DFT results

At the DFT (PBEsol) level, ZrTiW (space group Imma, no. 74) shows a phonon-limited resistivity at 300 K of 57 μΩ cm.